Q: What does HSE06 at r²SCAN's lattice give for the C-S pair (C$_{\mathrm{O}}$–S$_{\mathrm{O}}$) in low quartz (silicon dioxide) (C1-symmetric defect with net charge 0)?
A: The bond length r(C–S) in the defect centre is 1.772 Å.

Q: What does rev-vdW-DF2 give for atomic oxygen occupying a subsurface interstice of aluminum/iridium-terminated IrAl(110) (areal oxygen concentration 2.0 nm⁻², lowest-energy configuration with the atom in the first 2.15 Å below the surface)?
A: The O vibrational frequency (lowest of three modes, frozen lattice) is 434 cm⁻¹, the vibrational wavenumber of O in the frozen host (intermediate mode of three) is 559 cm⁻¹ and the ν$_{max}$(O) (highest of 3 modes, fixed host) is 586 cm⁻¹.

Task: estimate the PBE0-D3(BJ) result for the gas-phase reaction Hf(NHMe)4 → Hf(NHMe)3 + NHMe (remark: not checked against measurements).
Answer: bond-breaking enthalpy at 298 K 389.7 kJ/mol and reaction entropy ΔS$_{r}$ (298 K, 1 bar) 176 J/(mol K)

Task: estimate the HSE06 result for H at an interstitial site in gallium(III) phosphide (GaP) (net charge -1 e).
Answer: d(H–P) for the 4th–6th nearest P atoms 2.80 Å and bond-stretching force constant k between H and its 4th through 6th closest P atoms 0.8 eV/Å²

Task: estimate the r²SCAN ΔSCF result for a Hf vacancy in HZO (HfZrO$_{4}$) (Pc, #7) (polar orthorhombic phase, Hf and Zr in alternate (001) planes, charge -4, atom: Zr with 7 O at 1.96 to 2.43 Å, 3.6 Å from the defect) (remark: such values missed their lab check, which had only other elements).
Answer: Zr 3d core-level binding energy shift from the defect-free crystal -0.84 eV, Zr 3d BE shift due to initial-state effects, relative to the perfect lattice -0.86 eV and final-state contribution to the Zr 3d core-level shift relative to the perfect crystal 0.02 eV

Q: What does r²SCAN with a full core hole give for the mean spectrum of 8 random O atoms in low-density amorphous structure of InGaZnO$_{4}$ at 4.75 grams per cubic centimetre (defect-free, melt-quenched sample 2, broadened by 1 eV, energy scale aligned to the experimental peak of ZnO) (remark: not checked against measurements; a learned potential made the glass)?
A: The peak photoabsorption cross section in the single-peaked O K-edge spectrum is 0.94 Mb.

Q: What does r²SCAN + a Boltzmann size-effect model give for LaCu$_{2}$ intermetallic (P6/mmm, #191) (no grain boundaries, completely diffuse surface scattering, orientation average) (remark: not checked against measurements; its bulk resistivity comes from a calculation that missed its lab check)?
A: The film resistivity ρ at t = 5 nm, T = 295 K is 31.8 micro-ohm cm, the film resistivity ρ at t = 10 nm, T = 295 K is 25.8 micro-ohm cm, the film resistivity ρ at t = 20 nm, T = 295 K is 22.8 micro-ohm cm and the film resistivity ρ at t = 50 nm, T = 295 K is 21.1 micro-ohm cm.

Q: What does harmonic transition-state theory on optB88-vdW//rev-vdW-DF2 give for conversion of the ring species cyclo[CCHCH(O)CHCHCH]* to cyclo[CCCH(O)CHCHCH]* with release of H* onto Mo(321) (remark: the same calculation in rev-vdW-DF2 missed its lab check on barriers)?
A: The log₁₀ of the forward rate constant k$_{f}$ (s⁻¹) at 200 °C is 11.7, the log₁₀ of the forward rate constant k$_{f}$ (s⁻¹) at 300 °C is 12.1, the log₁₀ of the forward rate constant k$_{f}$ (s⁻¹) at 400 °C is 12.3 and the 300 °C reverse rate constant per site at unit coverages, log10(k/s⁻¹) is 3.3.

Q: What does transition-state theory on rev-vdW-DF2//r²SCAN+rVV10 give for the reaction Ru(tmm)(CO)3 → Ru(tmm)(CO)2* + CO* (Ru(tmm)(CO)3 = tricarbonyl(trimethylenemethane)ruthenium) at a full inhibitor layer of butanethiol (bound by BuSH → C4H9S* + ½ H2; 5.7 per nm²) on clean Ru(0001) surface (cell footprint 1.57 nm², gas pressure set to 10 Pa) (remark: not checked against measurements; from a constrained structure, not a true saddle; the final products' energy is unknown; the inhibitors move aside, over an unknown barrier; the top may be a constrained point on the way into the layer; with estimated vibrations)?
A: The common logarithm of the net per-site reaction rate in s⁻¹ at 150 °C, competition from other reactions ignored is -53.9, the common logarithm of the net per-site reaction rate in s⁻¹ at 250 °C, competition from other reactions ignored is -43.9 and the common logarithm of the net per-site reaction rate in s⁻¹ at 350 °C, competition from other reactions ignored is -37.0.

Task: estimate the r2SCAN result for missing O atom near the interface of amorphous Al$_{2}$O$_{3}$ with amorphous In$_{3}$GaZn$_{2}$O$_{8}$ (at a depth of 5.2 Å in amorphous Al$_{2}$O$_{3}$ from interface 2, 3-fold coordinated by Al, E$_{F}$ = E$_{VBM}$ of a-In$_{3}$GaZn$_{2}$O$_{8}$, relative to molecular O$_{2}$) (remark: one site in one model; not checked against measurements).
Answer: E$_{form}$(q = +1) 4.89 eV and E$_{form}$(q = 0) 6.98 eV

Task: estimate the B3LYP-D4/C-PCM with no outer waters result for aqueous [VO2(C2H4NO2)(H2O)] (distorted trigonal bipyramidal, singlet, ligand bound by 1 amine N and 1 carboxyl O; ligand, in any protonation state: glycinate).
Answer: V–O(carboxyl) bond length 1.969 Å, distance from the V center to the coordinated amine nitrogen 2.122 Å, V–oxo bond length 1.612 Å and V–O$_{w}$ bond distance 2.078 Å

Task: estimate the rev-vdW-DF2 result for the B_Ta defect 0.8 Å beneath the Si-terminated (10$\bar{1}$2) surface of TaSi$_{2}$ (B moves off-site on relaxation) (remark: this method missed its lab check on pure metals; a host atom moved far off its site; metastable, as the impurity lies lower away from the site; reference state: metastable, as the impurity lies lower away from the site).
Answer: energy of the impurity at this site relative to the same kind of site 4.2 Å deep (negative means more stable here) -1.63 eV

Q: What does rev-vdW-DF2//r²SCAN+rVV10 give for octafluorocyclobutane adsorbed on Si0.5Ge0.5(100)-(2×1), with one Cl on each dimer atom (molecular adsorption, coverage 0.82 nm⁻²) (remark: not checked against measurements; one random arrangement of the alloy)?
A: The adsorbate binding energy E$_{b}$ (more negative = stronger binding) is -0.19 eV.

Task: estimate the B2GP-PLYP-D3(BJ)//ωB97X-D3(BJ) result for gaseous PtO⁻ (doublet, anion of: platinum monoxide).
Answer: ΔE$_{elec}$ (quartet − doublet) 0.27 eV

Task: estimate the LAK on r²SCAN geometries result for an O atom (bonded to 3 In at 2.02 to 2.09 Å) in a-InGaZnO (In:Ga:Zn = 3:1:1) (sample 4, generated by quenching, no defect introduced) (remark: such values missed their lab check; a learned potential made the glass).
Answer: ¹⁷O quadrupolar coupling constant C_Q 3.70 MHz

Task: estimate the LAK on r²SCAN geometries result for an In atom (neighbours O at 2.03, 2.03, 2.10 and 2.13 Å; nearest metal Ga at 3.12 Å; 5.31 Å from the defect) at an O vacancy (charge +1; the missing O was bonded to 2 In and 1 Ga; nearest metals Ga at 2.0 Å, In at 2.3 Å, In at 2.4 Å, Ga at 2.9 Å and In at 3.5 Å) in amorphous In-Ga oxide (In:Ga = 3:1) (remark: not checked against measurements; a learned potential made the glass; it may ionize in a larger cell; the isotropic part lacks core polarization; this form is never the stable one in HSE06).
Answer: a$_{iso}$(¹¹⁵In) 174 MHz, ¹¹⁵In A-tensor principal value (smallest by absolute value) 172 MHz, ¹¹⁵In hyperfine interaction along the principal axis of second-strongest coupling 172 MHz and largest-magnitude eigenvalue of the In-115 hyperfine matrix 178 MHz

Q: What does HSE06 on r²SCAN geometries give for a recoiling N atom in AlN (P63mc) (wurtzite structure, bonded to 4 Al, 192-atom cell at 0 K, kicked about 3° off the line of one of its bonds, away from that neighbour, 68° from pointing at a bonded neighbour, 106° from the c axis, on a line that passes 1.4 Å from the N atom 4.1 Å ahead, one trajectory after a recoil of 22.6 eV) (remark: not checked against measurements)?
A: The stored defect energy after relaxation is 9.48 eV.

Q: What does r2SCAN give for crystalline SiGe (F-43m) containing 6.25 Sn_Si impurities per hundred Si sites (1.5×10²¹ cm⁻³) (ordered alloy, neutral dopants in a periodic supercell, undoped r2SCAN lattice parameters, -43m site symmetry) (remark: not checked against measurements)?
A: The avg. NN bond length at the Sn atom is 2.568 Å, the off-centre displacement of tin is 0.00 Å and the mean undoped-host bond length at the substitution site is 2.402 Å.

Q: What does r²SCAN+rVV10 give for GaMe3 adsorbed on bare Ge(100), with buckled dimers (p(2×2)) (molecular adsorption, coverage 0.78 nm⁻²) (remark: this method missed its lab check; distant slab atoms move, so it may depend on the cell's size; at best metastable, as a reacted form is lower in r2SCAN+rVV10)?
A: The adsorbate binding energy E$_{b}$ (more negative = stronger binding) is -0.57 eV.

Q: What does HSE06 ΔSCF give for an O atom (bonded to 2 Al at 1.74 to 1.75 Å with an angle of 107°; 3.7 Å from the defect's centre; 5.4 Å into the amorphous Al2O3 from the interface) at interstitial H (charge -1; 5.4 Å into the amorphous Al2O3 from the interface) in a stack of a-Al$_{2}$O$_{3}$ on a-SiO$_{2}$ (remark: atoms' shifts narrowly missed their lab check; one small model of the interface; includes a wider rearrangement of the stack; atoms move off their sites)?
A: The O 1s XPS peak shift toward higher binding energy from the average position inside the amorphous Al$_{2}$O$_{3}$ before the defect is introduced is -1.32 eV.

Q: What does r2SCAN give for Ru$_{2}$Al$_{3}$ intermetallic (I4/mmm, #139) (Os$_{2}$Al$_{3}$ prototype, [100] tensile loading, all other stresses zero) (remark: this method missed its lab check)?
A: The ideal tensile strength σ$_{ideal}$ at the first Cauchy stress maximum is 24.1 GPa and the normalised ideal strength σ$_{id}$/E is 0.086.

Task: estimate the HSE06 (relaxed in HSE06) result for an O vacancy in amorphous In-Zn oxide (In:Zn = 1:3) (remark: a learned potential made the glass; not checked against measurements).
Answer: site-to-site spread (SD) of the lowest single-jump vacancy barrier, q = +2 0.38 eV

Task: estimate the HSE06 result for Cu on Ga's site in zinc-blende GaAs (F-43m) (in its lowest form at each charge).
Answer: formation energy relative to the unstrained crystal at -1.5% hydrostatic volume strain, defect charge 0 -32 meV, formation energy relative to the unstrained crystal at +1.5% hydrostatic volume strain, defect charge 0 29 meV, E$_{f}$(ε) − E$_{f}$(0) for charge state q = 0, biaxial strain ε = -2% in the (001) plane, most favorable orientation -198 meV, strain-induced shift in formation energy for the lowest-energy defect orientation, uniaxial stress along [110], -1% strain, q = 0 -41 meV and strain-induced shift in formation energy for the lowest-energy defect orientation, uniaxial stress along [110], +1% strain, q = 0 -36 meV

Q: What does r²SCAN-D4/SMD//B3LYP-D4 give for the aqueous cleavage of the Si-O bond of Si(OH)3-OSiH3 (a cluster model of SiO2) by HF (6 further explicit waters, etchant at 1 mol/L, associative path) (remark: this method missed its lab check)?
A: The free energy of the pre-reaction complex with respect to the isolated reactants at 25 °C is 7.0 kJ/mol, the ΔG‡(TS1) vs. separated reactants (Si–F formation, 25 °C) is 47.7 kJ/mol, the Gibbs free energy of the first intermediate (adduct) relative to the separated reactants at 25 °C is 30.9 kJ/mol, the Gibbs free energy change from the isolated reactants to the second transition state (hydrogen transfer) at 25 °C is 33.9 kJ/mol, the second-intermediate free energy referenced to the free reactants (adduct, 25 °C) is 37.4 kJ/mol and the Gibbs free energy of the product complex relative to the separated reactants at 25 °C is 7.1 kJ/mol.

Q: What does rev-vdW-DF2 give for the elementary step CH$_{2}$C(O)CHC(CH$_{2}$)O* + O* → CH$_{2}$C(O)CHC(CH)O* + OH* on Rh(211) (remark: this method missed its lab check)?
A: The ΔE‡ from the separately adsorbed reactants is 1.42 eV.

Q: What does PBEsol on HSE06 geometries give for the Al-O pair (Al$_{\mathrm{Si}}$–O$_{\mathrm{i}}$) in silicon (Si) (charge 0, spin 1/2, about Cs symmetry, nucleus: Si with 4 Si at 2.35 to 2.36 Å, 3.64 Å from the atom with the most spin) (remark: this charge is never the stable one; probably depends on the cell's size; sensitive to the k-mesh; the isotropic part lacks core polarization)?
A: The ²⁹Si isotropic hf coupling (A$_{xx}$ + A$_{yy}$ + A$_{zz}$)/3 is -12.0 MHz and the ²⁹Si anisotropic HFCC A$_{aniso}$ (A∥ = A$_{iso}$ + 2A_aniso) is -4.43 MHz.

Q: What does PBEsol on r²SCAN geometries give for an Ru atom inserted into amorphous Hf$_{2}$Si$_{2}$O$_{5}$N$_{2}$ (charge state 0, averaged over the lowest-energy site in each cell) (remark: not checked against measurements; a learned potential made the glass)?
A: The E$_{sol}$ vs. bulk Ru is 2.74 eV and the solution energy relative to a free Ru atom is -5.02 eV.

Q: What does ωB97M-V//ωB97X-D3(BJ) give for the gas-phase dissociative electron attachment e⁻ + ZnEt(SiMe3) → Zn(SiMe3)⁻ + C2H5 (remark: not checked against measurements)?
A: The 0 K thermochemical threshold energy is 1.86 eV.

Task: estimate the transition-state theory on r²SCAN+rVV10 result for tetrakis(dimethylamido)hafnium adsorbed on OH-terminated a-WO$_{3}$ (4.1 OH/nm²) as a model for tungsten native oxide (cell footprint 1.46 nm², gas pressure set to 10 Pa) (remark: not checked against measurements; one patch of a glass that a learned potential made).
Answer: log10 θ$_{mol}$,eq (fractional, non-reactive) at 250 °C -0.5

Q: What does r²SCAN+rVV10 give for the reaction Al-O + H2O → Al-OH + H-O of one molecule with one Al-O bond in Zr$_{2}$Al$_{2}$O$_{7}$ in the amorphous state (at one 1.81 Å bond picked as typical, with the attacked Al bonded to 5 O, and the leaving O to 1 Al and 2 Zr at angles of 112° and 133° to the bond, before the molecule comes) (remark: a learned potential made the glass)?
A: The QTAIM charge of the attacked Al center is 2.51 e and the net Bader charge on the departing O is -1.40 e.

Q: What does r²SCAN with HSE06 band edges give for a Zr-for-Hf substitution in m-hafnia (remark: less sure for a partly filled d or f shell; a charge may not be stable; the host's gap may be too narrow)?
A: The charge-state transition level (−1/−2) referenced to the VBM is 5.63 eV and the charge-state transition level (−1/−2) under the CBM is 0.05 eV.

Q: What does r²SCAN+rVV10 give for the removal of one surface atom as TiCl3(g) on TiN(111), with a full layer of O in the places of the next N, after adsorbing 12.9 Cl per nm² (cell area 0.93 nm²) (remark: not checked against measurements; a rebuilt layer, which a real surface needn't reach; an upper bound)?
A: The lowest removal energy found among the sites, with any ligands supplied by the surface is 2.90 eV.